{"formula": "Bi4Te4I3Cl", "sg": "Cm", "xc": "r²SCAN+D3(BJ)", "energy of formation [eV per atom]": -0.57}
{"formula": "Ti6ZnSb2", "sg": "P-62m", "xc": "HSE06 hybrid DFT", "energy of formation [eV per atom]": -0.41}
{"formula": "Ca2SnSeS2", "sg": "C2", "xc": "PET-OMAD-S (machine-learned potential)", "energy of formation [eV per atom]": -1.57}
{"formula": "Ba2AuO4", "sg": "I4/mmm", "xc": "SevenNet-l3i5 (machine-learned potential)", "energy of formation [eV per atom]": -1.59}
{"formula": "KTiF2Cl2", "sg": "P4/mmm", "xc": "DFT (PBEsol)", "energy of formation [eV per atom]": -2.54}
{"formula": "AlAsSiSe", "sg": "P3m1", "xc": "RPA@r²SCAN", "energy of formation [eV per atom]": -0.51}
{"formula": "RuMo2Al", "sg": "Ama2", "xc": "DFT (PBEsol)", "energy of formation [eV per atom]": -0.19}
{"formula": "Ta3Rh5", "sg": "Cmmm", "xc": "LAK", "remark": "doubtful: it includes the strain energy of another functional's geometry", "energy of formation [eV per atom]": -0.51}
{"formula": "VPd2Cu", "sg": "I4/mmm", "xc": "HSE06 hybrid DFT", "energy of formation [eV per atom]": -0.42}
{"formula": "Ta2Nb2VN5", "sg": "P3m1", "xc": "DFT-LDA", "remark": "doubtful: it includes the strain energy of another functional's geometry", "energy of formation [eV per atom]": -1.76}
{"formula": "Ta3AsP2", "sg": "P-6m2", "xc": "HSE06 hybrid DFT", "energy of formation [eV per atom]": -0.98}
{"formula": "ScRhCuMg", "sg": "F-43m", "xc": "LAK", "energy of formation [eV per atom]": -0.50}
{"formula": "Rb2InH5", "sg": "I4mm", "xc": "HSE06 hybrid DFT", "energy of formation [eV per atom]": -0.07}
{"formula": "Ba2MgH6", "sg": "P-3m1", "xc": "PET-OMAD-S (machine-learned potential)", "energy of formation [eV per atom]": -0.50}
{"formula": "RhCu", "sg": "P4mm", "xc": "PET-OMat-S (machine-learned potential)", "energy of formation [eV per atom]": 0.07}
{"formula": "AuNi3", "sg": "Pm-3m", "xc": "DFT (PBEsol)", "energy of formation [eV per atom]": 0.09}